In4GaAsSb4 (Imm2) (pressurized to 3 GPa) was studied in r²SCAN, where its lowest zone-center optical phonon frequency (negative if imaginary) equals 30.11 cm^-1. Within HSE06, Zr2Ti2PbP (I4mm) is found to have a calculated VBM–CBM gap of 0.00 eV. Within HSE06, Au2HgSnS3Te (Cm) (remark: doubtful) is found to have a calculated VBM–CBM gap of 0.37 eV. Within r²SCAN, Pd2AuAgSn (P3m1) is found to have a ρ × λ parallel to the c axis of 14.48 10⁻¹⁶ Ω m². Mg2La2CuAgP4 (Cm) was studied in GGA-PBEsol, where its cell volume per atom equals 20.7 Å^3/atom. Within r²SCAN, Lu2Sc2S3O4 (Amm2) is found to have a cell volume per atom of 15.0 Å^3/atom. Ta2V2CN (Imm2) was studied in GGA-PBEsol, where its density of states within about 0.2 eV of the Fermi energy equals 0.834 states/eV per atom, its Voigt–Reuss–Hill shear modulus equals 91.44 GPa, its isotropic Young's modulus in the Voigt–Reuss–Hill (VRH) scheme equals 241.4 GPa, its orientationally averaged unscreened plasma frequency equals 3.108 eV, its direction-averaged resistivity scaling figure of merit (ρ0λ) equals 12.16 10⁻¹⁶ Ω m² and its isotropic Poisson ratio (VRH) equals 0.320. Cd2HgSe2Te (Cm) was studied in Stillinger-Weber (force field), where its cell volume per atom equals 29.6 Å^3/atom. MgScCu4 (F-43m) (lattice fixed to that of MgYCu4) was studied in r²SCAN, where its average distance from each atom to its closest neighbor equals 2.674 Å and its average nearest-neighbor distance at the 16-coordinate Sc site equals 3.006 Å. Within r²SCAN, RuPtO4 (Cmmm) (pressurized to 2 GPa) (remark: doubtful) is found to have a lowest zone-center optical phonon frequency (negative if imaginary) of 111.6 cm^-1. NaSbSSe (R3m) was studied in PET-OMAD-S (machine-learned potential), where its Voigt–Reuss–Hill shear modulus equals 17.23 GPa, its isotropic Young's modulus in the Voigt–Reuss–Hill (VRH) scheme equals 45.03 GPa, its elastic stiffness constant C11 equals 71.94 GPa, its elastic stiffness constant C12 equals 25.96 GPa, its elastic stiffness constant C13 equals 21.21 GPa and its elastic stiffness constant C33 equals 69.43 GPa. NaMgBN2 (I-4m2) was studied in GGA-PBEsol (remark: doubtful; without LO-TO splitting), where its highest phonon wavenumber at q = 0 (without LO–TO splitting) equals 1688 cm^-1. Within r²SCAN, ordered Hf0.5Zr1.5Cu (P4mm) is found to have a lowest zone-center optical phonon frequency (negative if imaginary) of 68.16 cm^-1. Within GGA-PBEsol, Zr4TiHfN6 (P3m1) is found to have an elastic stiffness constant C33 of 448.9 GPa, an elastic stiffness constant C44 of 197.3 GPa, an isotropic Poisson ratio (VRH) of 0.249, a speed of sound (longitudinal, polycrystalline) of 7.717 km s⁻¹, a polycrystalline transverse sound velocity of 4.461 km s⁻¹ and a Debye temperature ΘD from the average sound velocity of 656.4 K. Within PBEsol+U, delafossite CuGaO2 (R-3m) (at 2.5 GPa) is found to have a mean high-frequency relative permittivity of 5.194, a static refractive index n(0) averaged over directions of 2.279 and a Δn (ne − no) of -0.162. Within r2SCAN+D3(BJ), InGaBi2S2 (Cm) (+3.38% shear strain between [001] and [010]) is found to have a lowest zone-center optical phonon frequency (negative if imaginary) of 44.22 cm^-1. Within r2SCAN+D3(BJ), SP2O6F2 (P-3) (remark: doubtful) is found to have an electron effective mass of 3.55 m₀. NbW3 (P4/mmm) was studied in LDA, where its speed of sound (longitudinal, polycrystalline) equals 5.293 km s⁻¹, its polycrystalline transverse sound velocity equals 2.800 km s⁻¹ and its Debye temperature ΘD from the average sound velocity equals 372.2 K. SnSTe (P-6m2) (lattice fixed to that of TiSTe) was studied in rVV10, where its lowest zone-center optical phonon frequency (negative if imaginary) equals 31.70 cm^-1. rhenium diboride (P63/mmc) was studied in HSE06, where its lowest zone-center optical phonon frequency (negative if imaginary) equals 34.23 cm^-1. Within SOGGA, In4GaP3Sb2 (R3m) (under biaxial strain of +1.6% in the (11-20) plane) is found to have a cell volume per atom of 28.0 Å^3/atom. ScTa5 (P-62m) was studied in PET-MAD-S 1.6 (machine-learned potential), where its lowest zone-center optical phonon frequency (negative if imaginary) equals 33.42 cm^-1. K2CoF2Br2 (C2/m) (ε_biax = +2% in the (001) plane, all other strains zero) was studied in CHGNet 0.3.0 (machine-learned potential), where its lowest zone-center optical phonon frequency (negative if imaginary) equals 42.92 cm^-1. Within GLLB-SC, BaTeI (Immm) is found to have an electron effective mass of 0.42 m₀.